1. Nb2CrMo3 (R-3m, No. 166): DFT-LDA theoretical energy gap 0.00 eV
2. Ca2BaTe3 (P-3m1, No. 164), in the Ca2PbTe3 lattice: r²SCAN theoretical energy gap 1.61 eV
3. MgCd2Zn2Se5 (I-4m2, No. 119), in the MgHg2Zn2Se5 lattice: DFT-LDA theoretical energy gap 0.87 eV
4. HgZnSSe (P3m1, No. 156), (0001) plane strained biaxially by +1%: ωB97X theoretical energy gap 5.01 eV
5. zinc silicon arsenide (R3m, No. 160), (11-20) plane strained biaxially by +2%: optB88-vdW theoretical energy gap 0.00 eV; vs experiment: unstrained ZnSiAs2 (chalcopyrite, I-42d): band gap 1.7 eV (298 K)
6. AlBN2 (P-4m2, No. 115): HSE theoretical energy gap 4.41 eV
7. AgCuAl2O4 (P-6m2, No. 187), (0001) plane strained biaxially by -0.5%: r2SCAN0 theoretical energy gap 3.34 eV
8. Na2PbCdCl6 (R3, No. 146), uniaxial [1-100] strain of +1%: r²SCAN theoretical energy gap 3.97 eV